Calculated properties

According to PET-MAD-S 1.6 (machine-learned potential), MoSiC2 (space group P3m1) (+2% biaxial strain in the (10-10) plane) has an energy relative to the unstrained cell of 11.56 meV/atom and a mean in-plane stress, positive in tension of 8.029 GPa.
At the SevenNet-l3i5 (machine-learned potential) level, Li2SrNb2O7 (space group I4/mmm) (+1.5% uniaxial strain along [001], other dimensions held) shows an energy relative to the unstrained cell of 0.803 meV/atom and a uniaxial stress, positive in tension of 1.387 GPa.
According to rigid-ion Morse (force field), Sn2GeSiO8 (space group I-4) (-0.75% biaxial strain in the (100) plane) has an energy relative to the unstrained cell of 0.463 meV/atom and a mean in-plane stress, positive in tension of -1.352 GPa.
At the MEAM (force field) level, FeMn (space group P4/nmm, no. 129) (biaxially strained by +1.5% in the (001) plane, cell otherwise fixed) shows an energy relative to the unstrained cell of 5.285 meV/atom and a mean in-plane stress, positive in tension of 4.517 GPa.